Calculated properties

Hf2Zr2CN3 (space group R-3m), neutral C vacancy, 32-atom cell, from the pure elements
functional: r2SCAN
remark: doubtful
formation energy E$_{f}$: 2.61 eV

PdIr (space group R$\bar{3}$m, no. 166), (10$\bar{1}$1) slab, slab thickness = 7.1 Å
functional: PBEsol
average nearest-neighbor distance ⟨d$_{NN}$⟩: 2.631 Å
distance between the top and bottom atomic planes of the slab: 6.355 Å
min. internuclear distance: 2.584 Å